Compound; System; Method; Remark; Stable charge across the gap of amorphous In2O3 [e]
O vacancy with 2 Al substituting for 2 neighboring Hf near the a-HfO2/a-In2O3 interface; d_int = 5.4 Å (in a-HfO2, from interface #1); r2SCAN; "one site in one model; shallow levels aren't counted; includes a wider rearrangement of the stack"; 0.00